MACE-MPA-0 (machine-learned potential) run on CaMg3Se4 in Cm (remark: doubtful: the cell and its end members may not have kept one structure) finished: mixing energy relative to MgSe and CaSe in the P63mc structure = 53.69 meV atom⁻¹